Computed values

ErTlSe2 (erbium thallium selenide) (R-3m) was studied in DFT-HSE06, where its magnetic moment per atom equals 0.8 μB/atom. The (11-20) surface of VFeSb (P63/mmc) (8.7 Å film) was studied in HSE12s, where its magnetic moment per atom equals 1.5 μB/atom. Within LAK, MgFeO2 (P4/mmm) is found to have a magnetic moment per atom of 1.0 μB/atom. Within r²SCAN+rVV10, intermetallic Ti6V6Cr2Cu (Fmmm) (remark: doubtful) is found to have a magnetic moment per atom of 0.4 μB/atom.